RbAuTe [P6$_3$/mmc, no. 194]; r²SCAN+rVV10; magnetic moment 0.0 μB per atom
Er$_2$S$_3$ [Pnma, no. 62]; HSE06 (remark: 4f moments left out); magnetic moment 0.0 μB per atom
Ca$_2$SbF [Pmmn, no. 59]; r2SCAN; magnetic moment 0.0 μB per atom
Li$_2$ZnSiTe$_4$ [I$\bar{4}$2m, no. 121]; r²SCAN+rVV10; magnetic moment 0.0 μB per atom
defect chalcopyrite HgGa$_2$Te$_4$ [I$\bar{4}$, no. 82]; r²SCAN+rVV10; magnetic moment 0.0 μB per atom
Gd$_2$TeO$_6$ [P2$_1$2$_1$2$_1$, no. 19]; HSE06 (remark: the magnetic order is undecided); magnetic moment 0.0 μB per atom
Sc$_6$Au$_5$Cd [Cmmm, no. 65]; r2SCAN; magnetic moment 0.0 μB per atom
Ba6Au3In [Amm2]; r2SCAN; magnetic moment 0.0 μB per atom
Ca$_2$Mn$_3$O$_8$ [C2/m, no. 12]; HSE06; magnetic moment 0.0 μB per atom
Rh2CrSn [I4/mmm]; OFR2; magnetic moment 0.0 μB per atom
wolframite-type MnMoO$_4$; HSE06; magnetic moment 0.0 μB per atom
SrP3 [C2/m]; r²SCAN+rVV10; magnetic moment 0.0 μB per atom
MoRu$_2$ [Cmcm, no. 63]; r2SCAN; magnetic moment 0.0 μB per atom
Ni$_5$In [P6/mmm, no. 191]; r2SCAN; magnetic moment 0.4 μB per atom
Ba$_3$Sc$_4$O$_9$ [R$\bar{3}$m, no. 166]; r²SCAN+rVV10; magnetic moment 0.0 μB per atom
Ni$_2$Pd$_{13}$ [P$\bar{1}$, no. 2]; r2SCAN; magnetic moment 0.4 μB per atom
NiHg$_4$ [Im$\bar{3}$m, no. 229]; r2SCAN; magnetic moment 0.0 μB per atom
ScSbTe [P4/nmm]; vdW-DF-cx; magnetic moment 0.0 μB per atom
Mg$_2$Ga$_2$Te$_5$ [P$\bar{3}$m1, no. 164]; optB86b-vdW; magnetic moment 0.0 μB per atom
HgTe [F$\bar{4}$3m, no. 216]; r²SCAN+rVV10; magnetic moment 0.0 μB per atom
GdAuTe$_2$ [P$\bar{4}$2$_1$m, no. 113]; r2SCAN (remark: the magnetic order is undecided); magnetic moment 0.0 μB per atom
orthorhombic CoTe2 [Pnnm]; r2SCAN; magnetic moment 0.3 μB per atom
MgZr$_2$O$_5$ [C2/c, no. 15]; r2SCAN; magnetic moment 0.0 μB per atom
Na$_2$HgGeSe$_4$ [I$\bar{4}$2m, no. 121]; r2SCAN; magnetic moment 0.0 μB per atom
MnZr$_2$Se$_4$ [C2/m, no. 12]; r2SCAN; magnetic moment 0.0 μB per atom
Sr(SCN)$_2$ [C2/c, no. 15]; r2SCAN; magnetic moment 0.0 μB per atom
HfNiH$_3$ [Cmcm, no. 63]; r2SCAN; magnetic moment 0.0 μB per atom
AlSiO$_3$(OH) [P2$_1$/c, no. 14]; r²SCAN+rVV10; magnetic moment 0.0 μB per atom
β-NiC$_2$O$_4$; r²SCAN+U; magnetic moment 0.0 μB per atom
TlAlO$_2$ [Fd$\bar{3}$m, no. 227]; r2SCAN; magnetic moment 0.0 μB per atom
SnV3O8 [P1]; r²SCAN+U; magnetic moment 0.2 μB per atom
HfGeO$_4$ [I4$_1$/amd, no. 141]; r2SCAN; magnetic moment 0.0 μB per atom